Simulation summary

At the r2SCAN+rVV10 level, Au(111) on C(110) (diamond structure) (remark: this method failed its lab check) shows an interface separation energy of 1.93 J/m2, a Wad (capped at 2γ_metal) of 1.93 J/m2 and a contact angle (CA) of 55 °. Experiment gives Au on C (diamond) a work of adhesion of 0.12 J/m² (liquid metal, contact angle).
According to r2SCAN+rVV10, the RbI(100) (Fm-3m)/PbZrO₃(001) (Pbam) interface has a work of separation per unit area of 0.41 J/m2, a shortest interatomic distance across the interface of 2.82 Å and an interface dipole of 0.00 eV.
At the r2SCAN+rVV10 with HSE06 band edges level, a ScAl₃(100) (Pm-3m)/ZrSiO₄(110) (I4₁/amd) Schottky contact (remark: this method failed a lab check: a barrier's change between two metals on one substrate) shows an electron injection barrier of 1.48 eV and a hole injection barrier of 5.01 eV.
At the r2SCAN+rVV10 with HSE06 band edges level, P63/mmc GaS(0001) on I4/mmm La2O2Te(101) shows a barrier height for holes going from GaS to La₂O₂Te of -1.84 eV and a barrier height for electrons going from La₂O₂Te to GaS of -2.18 eV.
According to r²SCAN, the interface between crystalline Ti₃AlN₄ and a-HfO₂ (remark: a learned potential made the glass; this method failed its lab check) has an effective work function of the metal on the dielectric of 3.671 eV.
According to r2SCAN+rVV10, a CdS(100) (F-43m)/CdGeAs₂(100) (I-42d) heterostructure, fit 3 (remark: not checked against measurements) has a barrier height for holes going from CdS to CdGeAs₂ of -1.60 eV and a barrier height for electrons going from CdGeAs₂ to CdS of -0.20 eV.
At the r2SCAN+rVV10 with HSE06 band edges level, a MoSi₂(110) (I4/mmm)/FeAs₂(010) (Pnnm) Schottky contact (remark: this method failed a lab check: a barrier's change between two metals on one substrate) shows an electron injection barrier of 0.35 eV and a hole injection barrier of 0.97 eV.
At the r2SCAN+rVV10 level, TiN(001) on BeAl₂O₄(100) (remark: this method failed a lab check: a work of adhesion's change between two substrates) shows an interface separation energy of 1.24 J/m2, a Wad (capped at 2γ_metal) of 1.24 J/m2 and a contact angle (CA) of 108 °.